Computed values

compound, case, method, remark, result
bare Cu(111) surface, "H2 adsorbed on a full inhibitor layer of thiophene (bound by thiophene → C4H3S* + ½ H2; 4.7 per nm²), in-plane cell area 1.48 nm²", transition-state theory on r2SCAN+rVV10, this method missed its lab check on layers' densities and losses, log10 of the pre-exponential factor for molecular desorption in s⁻¹ at 250 °C 12.2; common logarithm of k_des in s⁻¹ for the molecularly adsorbed species leaving intact at 150 °C 12.7; common logarithm of k_des in s⁻¹ for the molecularly adsorbed species leaving intact at 250 °C 12.7; common logarithm of k_des in s⁻¹ for the molecularly adsorbed species leaving intact at 350 °C 12.6; common logarithm of k_des in s⁻¹ for the molecularly adsorbed species leaving intact at 450 °C 12.5
"β-Si3N4(0001) with 6.0 OH and 6.0 NH per nm², carrying the product of Mo(cht)(CO)3 → Mo(cht)(CO)2* + CO", "H2 adsorbed, 1.50 nm² cell", transition-state theory on r2SCAN+rVV10, not checked against measurements; the precursor's own reaction is doubtful; the slab has a lower form, log10 of the pre-exponential factor for molecular desorption in s⁻¹ at 250 °C 12.7; common logarithm of k_des in s⁻¹ for the molecularly adsorbed species leaving intact at 150 °C 12.9; common logarithm of k_des in s⁻¹ for the molecularly adsorbed species leaving intact at 250 °C 12.9; common logarithm of k_des in s⁻¹ for the molecularly adsorbed species leaving intact at 350 °C 12.8; common logarithm of k_des in s⁻¹ for the molecularly adsorbed species leaving intact at 450 °C 12.8
amorphous Ta2O5 with 4.7 OH per nm², "H2 adsorbed on a full inhibitor layer of ethanol (bound by EtOH + OH* → C2H5O* + H2O; 4.7 per nm²), 1.27 nm² cell", transition-state theory on r2SCAN+rVV10, this method missed its lab check on layers' densities and losses; one patch of a glass that a learned potential made; the slab has a lower form, log10 of the pre-exponential factor for molecular desorption in s⁻¹ at 250 °C 12.7; common logarithm of k_des in s⁻¹ for the molecularly adsorbed species leaving intact at 150 °C 12.8; common logarithm of k_des in s⁻¹ for the molecularly adsorbed species leaving intact at 250 °C 12.8; common logarithm of k_des in s⁻¹ for the molecularly adsorbed species leaving intact at 350 °C 12.8; common logarithm of k_des in s⁻¹ for the molecularly adsorbed species leaving intact at 450 °C 12.7
amorphous SiO2 surface with an OH density of 4.1 nm⁻², "H2 adsorbed on a full inhibitor layer of butyltrihydroxysilane (bound by Si(nBu)(OH)3 + H* → SiC4H11O2* + H2O; 2.8 per nm²), in-plane cell area 1.45 nm²", transition-state theory on r2SCAN+rVV10, this method missed its lab check on layers' densities and losses; one patch of a glass that a learned potential made; the slab has a lower form, log10 of the pre-exponential factor for molecular desorption in s⁻¹ at 250 °C 12.6; common logarithm of k_des in s⁻¹ for the molecularly adsorbed species leaving intact at 150 °C 12.8; common logarithm of k_des in s⁻¹ for the molecularly adsorbed species leaving intact at 250 °C 12.8; common logarithm of k_des in s⁻¹ for the molecularly adsorbed species leaving intact at 350 °C 12.7; common logarithm of k_des in s⁻¹ for the molecularly adsorbed species leaving intact at 450 °C 12.7
"Si(100)-(2×1), with one H on each dimer atom, carrying the product of Ru(PhEt)(Et-chd) → Ru(PhEt)* + Et-chd", "H2 adsorbed, 1.18 nm² cell", transition-state theory on r2SCAN+rVV10, not checked against measurements; the precursor's own reaction is doubtful, log10 of the pre-exponential factor for molecular desorption in s⁻¹ at 250 °C 12.5; common logarithm of k_des in s⁻¹ for the molecularly adsorbed species leaving intact at 150 °C 12.6; common logarithm of k_des in s⁻¹ for the molecularly adsorbed species leaving intact at 250 °C 12.6; common logarithm of k_des in s⁻¹ for the molecularly adsorbed species leaving intact at 350 °C 12.6; common logarithm of k_des in s⁻¹ for the molecularly adsorbed species leaving intact at 450 °C 12.5
"amorphous WO3 with 4.1 OH per nm² (a model of tungsten's native oxide), carrying the product of MoO2(acac)2 → MoO2(acac)* + acac*", "H2 adsorbed, in-plane cell area 1.46 nm²", transition-state theory on r2SCAN+rVV10, not checked against measurements; one patch of a glass that a learned potential made; the precursor's own reaction is doubtful, log10 of the pre-exponential factor for molecular desorption in s⁻¹ at 250 °C 12.7; common logarithm of k_des in s⁻¹ for the molecularly adsorbed species leaving intact at 150 °C 12.9; common logarithm of k_des in s⁻¹ for the molecularly adsorbed species leaving intact at 250 °C 12.8; common logarithm of k_des in s⁻¹ for the molecularly adsorbed species leaving intact at 350 °C 12.8; common logarithm of k_des in s⁻¹ for the molecularly adsorbed species leaving intact at 450 °C 12.8
bare W(110) surface, "trimethylaluminium adsorbed on a full inhibitor layer of aniline (bound by aniline → C6H6N* + ½ H2; 2.7 per nm²), in-plane cell area 1.48 nm²", transition-state theory on r2SCAN+rVV10, not checked against measurements; with estimated vibrations, log10 of the pre-exponential factor for molecular desorption in s⁻¹ at 250 °C 19.3